[HSE] monoclinic hafnium oxide, Hf-site vanadium, net magnetization 1 μB (q = +2), 0 μB (q = +1) (remark: the same atoms are lower as another defect; such values missed their lab check): effective phonon energy at charge +2, +2/+1 configuration coordinate = 27 meV, Franck–Condon shift d_FC in charge state +1, from the geometry of charge state +2 = 1.28 eV, S (q = +1, from the q = +2 geometry) = 37, effective phonon energy at charge +1, +2/+1 configuration coordinate = 30 meV, photoluminescence linewidth at 0 K for recombination of a conduction-band electron with the defect in charge state +2 = 0.55 eV